{"formula": "bare Mo(110)", "case": "Mo atom (bonded to 5 Cl, and to 2 Mo of the surface) of intact adsorbed MoCl5, coverage 0.89 per nm²", "xc": "RPBE ΔSCF on r2SCAN+rVV10 geometries", "remark": "its lab check passed, but had no case like this; may be in another magnetic state; at best metastable, as a reacted form is lower; less sure for a transition metal in a compound", "Mo 3d5/2 binding energy (referenced to the Fermi level, calibrated to one measured line) [eV]": 227.99, "ΔEB(Mo 3d5/2) relative to the substrate line [eV]": 0.09}